crystal, space group, system, theory, remark, result
Cu (copper), #225, Ru substituting for Cu at an extrinsic stacking fault (ESF) on (111), RPBE on r2SCAN geometries, not checked against measurements, "segregation energy at the site closest to the fault plane (negative = bound) 0.032 eV; E_seg at the most stable site near the fault, negative for binding 0.012 eV"
otherwise H-passivated Si(001)-2×1 surface with rebonded SB steps, -, "reaction SbH3(g) → SbH2* + H* (dissociative adsorption) at two neighbouring rebonded atoms at a step's foot (bare Si and bare Si), 4.73 nm² cell", rev-vdW-DF2//r2SCAN+rVV10, not checked against measurements, E_rxn (product vs. separated reactants) -2.83 eV
amorphous Si3N4 surface with 4.3 NH2 nm⁻² and 4.3 NH nm⁻², -, "reaction N-H* + HfCl4 → N-HfCl3* + HCl at a full inhibitor layer of 1,2,4-triazole (bound by triazole + NH2* → C2H2N3* + NH3; 3.4 per nm²), less one molecule per cell,, 1.16 nm² cell, gas at 10 Pa", transition-state theory on ωB97M-V//r2SCAN+rVV10, not checked against measurements; an unconfirmed saddle; its edge-sharing tetrahedra may be unusually reactive; one patch of a glass that a learned potential made; the slab has a lower form; with estimated vibrations, "log10 of the net turnover frequency in s⁻¹ at 150 °C, neglecting competing reactions -16.4; log10 of the net turnover frequency in s⁻¹ at 250 °C, neglecting competing reactions -10.9; log10 of the net turnover frequency in s⁻¹ at 350 °C, neglecting competing reactions -7.1"
amorphous 2:1:1 indium-gallium-zinc oxide, -, "O atom (bonded to 2 In, 1 Ga and 1 Zn; 3.04 Å from the defect) at interstitial H (charge -1; as a hydroxyl; nearest metals In at 2.7 Å, In at 2.8 Å, In at 2.9 Å, Ga at 2.9 Å and Ga at 2.9 Å)", HSE06 on r2SCAN geometries, "such values missed their lab check; a learned potential made the glass; metals trap two of the electrons, and in HSE06 such forms are almost never as stable as charge +1; includes a lasting rearrangement of the glass", ¹⁷O quadrupole coupling C_Q (eQV_zz/h) -3.33 MHz
O vacancy with added H near the amorphous HfO2/amorphous In3GaZn2O8 interface, -, 0.1 Å into the amorphous HfO2 from interface 1, HSE06, one site in one model; the passivant doesn't stay bonded at the defect, "total spin magnetization in charge state +2 1 μB; shortest bond length of the H atom, to O, charge state +2 0.962 Å; intrinsic atomic orbital charge, H atom, q = +2 0.36 e; largest atomic Hirshfeld spin population, on In, charge state +2 0.34 μB"
methyl-functionalized amorphous SiO2 (model of SiOCH) with 2.8 Si-CH3/nm² and 1.4 OH/nm², -, "reaction O-H* + HfCl4 → O-HfCl3* + HCl at a full inhibitor layer of acetic acid (bound by AcOH + OH* → C2H3O2* + H2O; 0.7 per nm²), 1.45 nm² cell", r2SCAN+rVV10, not checked against measurements; one patch of a glass that a learned potential made; the slab may have a lower form, "ΔETS (vs. separated reactants) 0.28 eV; barrier height measured from the adsorbed state 1.27 eV; ΔETS = ETS(with inhibitor) − ETS(without inhibitor), best site on each surface 0.57 eV; reaction energy before product desorption, relative to the separated reactants 0.09 eV; ΔEr for non-interacting reactants going to non-interacting products 0.36 eV"
a free-standing (111) film of 8 cation layers cut from polar orthorhombic (Pca21) HfO2, -, "polar axis c, with 4 × (O replaced by 2 F) on each face per 45 Å² cell", r2SCAN+rVV10, not checked against measurements, average bond length of 3-fold coordinated O at the positive polar surface 2.05 Å; mean QTAIM charge of O with 3 nearest-neighbour cations at the polarisation's positive face -1.25 e; average bond length of 4-fold coordinated O at the positive polar surface 2.19 Å; mean QTAIM charge of O with 4 nearest-neighbour cations at the polarisation's positive face -1.33 e
rutile germanium(IV) oxide, #136, "F substituting for O, charge +1, no free-carrier scattering, 1e20 defects/cm³, averaged over directions", HSE06 (partly with r2SCAN force constants) + T-matrix and Boltzmann transport, the same calculation in r2SCAN missed its lab check on dopants that give free carriers; the defect's scattering is probably a little low, κL reduction at 300 K 8.5 %; additional thermal resistivity at 300 K 1.8 m K/kW
CCCO* dissociation into C2* and CO* on Rh(211), -, -, RPBE//rev-vdW-DF2, -, transition-state energy relative to the adsorbed reactant 0.52 eV
AlH3(N(CH3)3) adsorbed on Al/Ni-terminated NiAl(110) precovered with 1.8 (Cp) per nm², -, 1.64 nm² cell, rev-vdW-DF2, -, "shortest interfacial Al–Ni bond, adsorbate Al to surface Ni 2.39 Å; d_min(Al_ads-Al_surf) 2.91 Å; shortest interfacial H–Ni bond, adsorbate H to surface Ni 1.56 Å; Al-N bond length of the adsorbed species 2.11 Å; longest intra-adsorbate C-N bond length 1.49 Å; longest intra-adsorbate Al-H bond length 1.84 Å"
reaction AlH3(N(CH3)3)* → AlH2(N(CH3)3)* + H* on Ir(111) precovered with 11.6 F per nm², -, 1.03 nm² cell, rev-vdW-DF2, the saddle has no imaginary mode on a rigid slab, Al-H bond length in the transition state (breaking bond) 1.94 Å; net Bader charge on the adsorbate in the activated complex 1.75 e; zero-point energy correction to the forward activation energy -0.01 eV
C, Fd-3m, "F on C's site, charge -1, 2 unpaired electrons, no free-carrier scattering, 1e20 defects/cm³", PBEsol (partly with r2SCAN force constants) + T-matrix and Boltzmann transport, "the same calculation in r2SCAN missed its lab check on dopants that give free carriers; leaves out scattering by the defect's spin or reorientation; from a small supercell, whose images affect the defect strongly", mode-averaged phonon-defect scattering rate at ν = 4 THz 0.69 ns⁻¹; mode-averaged phonon-defect scattering rate at ν = 6 THz 8.1 ns⁻¹; mode-averaged phonon-defect scattering rate at ν = 8 THz 250 ns⁻¹; mode-averaged phonon-defect scattering rate at ν = 12 THz 150 ns⁻¹; mode-averaged phonon-defect scattering rate at ν = 16 THz 130 ns⁻¹; mode-averaged phonon-defect scattering rate at ν = 24 THz 120 ns⁻¹
C6H6 adsorbed on the Mo/N-terminated (001) surface of β-Mo2N, -, -, RPBE//rev-vdW-DF2, the same calculation in rev-vdW-DF2 missed its lab check, adsorption energy (negative values indicate binding) -0.90 eV; formation energy relative to CH4(g) and H2(g) 6.10 eV
amorphous 2:1:3 indium-gallium-zinc oxide, -, "12 non-hydroxyl O atoms (those within 4 Å of the defect) at interstitial H (charge +1; as a hydroxyl; nearest metals Zn at 2.3 Å, In at 2.3 Å, Zn at 2.4 Å, Ga at 2.7 Å and Zn at 3.0 Å)", r2SCAN, "not checked against measurements; a learned potential made the glass; without the cell's charged background, about 0.2 eV higher per unit of positive charge", average initial-state O 1s BE shift vs. the same atoms in the defect-free cell 0.18 eV
"Ga-doped Si3Ge (P-4m2, 3.12% of Ge sites substituted, 3.8×10²⁰ cm⁻³)", -, "ordered alloy, periodic array of neutral dopants, at the undoped r2SCAN lattice, no spin-orbit coupling", LAK on r2SCAN geometries, the same calculation in HSE06 missed its lab check, hole optical effective mass along c from the rigid bands of the pristine host at equal carrier density 0.338 m₀; rigid-band basal-plane (⊥ c) hole optical mass of the dopant-free host at the same carrier concentration 0.341 m₀
gaseous Ni(OH), -, name: hydroxonickel, CCSD(T)//ωB97X-D3(BJ), not checked against measurements; spin-contaminated; a ground state's spin is unsure, adiabatic electron affinity (AEA) 1.08 eV
gas-phase reaction Zr(OMe)3(OiPr) → Zr(OH)(OMe)3 + propene, -, -, ωB97M-V//PBE0-D3(BJ), not checked against measurements, "one-step enthalpic barrier at 298 K 267.5 kJ mol⁻¹; ΔG‡ (298 K, 1 bar), one step 266 kJ mol⁻¹; ΔG‡ (500 K, 1 bar), one step 265 kJ mol⁻¹; ΔG‡ (700 K, 1 bar), one step 264 kJ mol⁻¹"
"substrate-free ZrO2 film with a thickness of 6 cation layers, cut parallel to the (010) plane of the polar Pca21 crystal", -, "polar axis c, with 2 × (O added as a peroxide) on each face per 27 Å² cell", one-shot HSE06 on r2SCAN+rVV10 orbitals and geometries, not checked against measurements; the k-mesh can miss a band edge, average ionization potential of the two surfaces 8.72 eV; mean electron affinity of the two faces 4.39 eV; computed electronic band gap (counting any surface states) 4.33 eV
"sliding vdW homobilayer of InSe (0° twist, initial stacking AbbA BccB, final stacking AbbA CaaC)", -, "at +4% biaxial strain, sites lettered from the bottom, anions in capitals", r2SCAN+rVV10, this method missed its lab check, shear domain-wall width w from the Frenkel-Kontorova (FK) model 3.09 nm
"non-polar orthorhombic (Pbcn) HfO2 with Al on 12.5% of the cation sites and compensating vacancies on 3.12% of the O sites, with the dopants clustered on neighbouring sites", -, "stress-free, Hf28Al4O62 cell", r2SCAN, not checked against measurements, computed electronic band gap (counting any defect levels) 4.53 eV
non-crystalline InGaZnO4, -, "Zn atom (neighbours O at 1.98, 2.03, 2.04 and 2.14 Å; H at 1.71 Å; nearest metal Ga at 2.84 Å; 1.71 Å from the defect) at interstitial H (charge -1; as H on metal; nearest metals Zn at 1.7 Å, Ga at 1.8 Å, Zn at 2.7 Å, Ga at 2.9 Å and Zn at 3.0 Å)", HSE06 on r2SCAN geometries, such values missed their lab check; a learned potential made the glass; usually not the lowest form at this charge, nuclear quadrupole coupling constant C_Q of ⁶⁷Zn -14.6 MHz; ηQ 0.79
HfZrO4, P-1, "Al on Zr's site, an ordered alloy", DD-RSH-CAM, -, nearest-neighbor Al-O distance (charge state +1) 1.80 Å; off-center displacement of Al (charge state +1) 0.48 Å; nearest-neighbor Al-O distance (charge state -1) 1.86 Å; off-center displacement of Al (charge state -1) 0.24 Å
H2O adsorbed on Ru(0001) precovered with 1.3 PhEt per nm², -, "1.59 nm² cell, PhEt: ethylbenzene", rev-vdW-DF2, -, "shortest interfacial O–Ru bond, adsorbate O to surface Ru 2.37 Å; O-H bond length of the adsorbed species 0.99 Å"
conversion of [Ta(C6H4O2)(OH)3(H2O)] to [Ta(C6H4O2)2(OH)(H2O)2] in water with uptake of C6H6O2 and release of H2O, -, "ligand, in any protonation state: catecholate", LC-ωPBE-D3(BJ)/SMD//B3LYP-D4 with no outer waters, "not checked against measurements, and ωB97M-V/SMD's mean absolute error on binding constants is 8.1 log units", base-10 logarithm of the equilibrium constant at 25 °C -1.6